formula; symmetry; system; method; nearest-neighbour Er–As distance, charge state 0 [Å]; off-centre displacement of the Er atom at charge 0 [Å]
ordered In0.25Al0.75As; No. 215; substitutional Er on the In site, an ordered alloy; HSE06 hybrid DFT; 2.71; 0.02